Calculated properties

rVV10 run on C34H16 in P21/c, -1.5% biaxial strain in the (001) plane finished: electron band mass = 1.19 m₀
BLYP run on cubic TiMnRhGe in F-43m (remark: without LO-TO splitting) finished: maximum zone-center phonon frequency (no LO-TO splitting) = 224 cm-1
r2SCAN+D3(BJ) run on triclinic C9H9NO2 in P-1, under biaxial strain of +2.4% in the (001) plane finished: calculated bandgap energy = 3.1 eV
r2SCANh run on PdTe2Br6 in P-1, at 2 GPa finished: calculated lowest direct band-gap energy E_dir = 2.038 eV
r2SCAN run on NaP3O8 in C2/m, -1% uniaxial strain along [001] finished: atomic volume = 11 Å³/atom
r2SCAN run on rhombohedral PbPtF6 in R-3m finished: mass density = 7.876 g/cm3, mean NN distance = 2.045 angstrom, unit-cell parameter a = 7.284 angstrom, unit cell dimension c = 7.107 angstrom, average Pt-site bond length (6 nearest neighbors) = 1.950 angstrom; vs experimental value: density 7.98 g/cm³ (BaGeF6 type, powder), a = 7.23, c = 7.07 Å (BaGeF6 type, powder)
BEEF-vdW run on tetragonal Ti2Fe2Rh2ZnAl in P-4m2 finished: atomic volume = 13 Å³/atom
OFR2 run on Sc3TaCo4 in P4/mmm, +2% biaxial strain in the (001) plane, other dimensions held finished: DOS within ~0.2 eV of E_F = 0.949 states/eV per atom
HSE06 run on Cu2ZnGeTe4 in I-42m, +0.5% biaxial strain in the (110) plane finished: calculated bandgap energy = 0.3 eV
r2SCAN run on ZnGaAlS4 in I-4, +1.2% biaxial strain in the (001) plane finished: hole effective mass (harmonic mean over directions) = 0.649 m₀, elastic strain energy = 1.142 meV per atom, mean in-plane stress σ_∥ (positive = tensile) = 0.792 GPa
rVV10 run on triclinic C8H10N2O6 in P1, pressurized to 1.5 GPa finished: electron band mass = 4.27 m₀
r2SCAN run on monoclinic SrO2 in C2/c, under +1.5% shear between [010] and [001] (remark: doubtful: the differences between the cells may be largely numerical noise or rounding) finished: hole effective mass (harmonic mean over directions) = 1.831 m₀
HSE06 run on tetragonal PtNiAl2 in P4/mmm finished: ΔE_f = -0.9 eV per atom
r2SCAN run on monoclinic GeSiO4 in Cm, 50% unlike-species pairs, Cm ordering finished: atomic volume = 19 Å³/atom
CHGNet 0.3.0 (machine-learned potential) run on cubic Cd2MnReO6 in Fm-3m finished: lowest zone-center optical phonon frequency (negative if imaginary) = -220.6 cm-1
N12 run on orthorhombic Ag2CuInS4 in Aem2 (remark: doubtful: it includes the strain energy of another functional's geometry) finished: relative energy E_rel (reference: I-4 ordering) = 5.540 meV per atom
PBEsol run on orthorhombic CuSbTe2 in Cmmm (remark: doubtful) finished: average electron speed at the Fermi level = 7.347 10⁵ m/s
r2SCAN+rVV10 run on monoclinic SnGeSe2 in Pm, uniaxial [010] strain of +0.75% finished: atomic volume = 26 Å³/atom
PET-OMat-S (machine-learned potential) run on rhombohedral Ta2Nb2SiC2 in R3m, under biaxial strain of -1.2% in the (0001) plane finished: atomic volume = 14 Å³/atom
PET-OMat-S (machine-learned potential) run on Cu3NbS3Se in R3m (remark: without LO-TO splitting) finished: maximum zone-center phonon frequency (no LO-TO splitting) = 412 cm-1
r2SCAN run on K5AgAs2 in R-3m finished: ΔE_f = -0.5 eV per atom
PET-OMat-S+D3(BJ) (machine-learned potential) run on HfSnPtSe6 in R3 (remark: doubtful: it relaxed to a cell whose proportions differ from the given one's by over 8%) finished: isotropic shear modulus μ (Hill approximation) = 11.91 GPa, E_VRH = 32.62 GPa, C11 = 80.10 GPa, C12 = 62.93 GPa, C13 = 24.51 GPa, C33 = 39.56 GPa
PBEsol run on cubic Ag3BiO4 in P-43m finished: DOS within ~0.2 eV of E_F = 0.728 states/eV per atom
PET-MAD-S 1.6+D3(BJ) (machine-learned potential) run on orthorhombic Cu2CdGeS2Te2 in Fmm2 finished: bulk modulus K = 62 GPa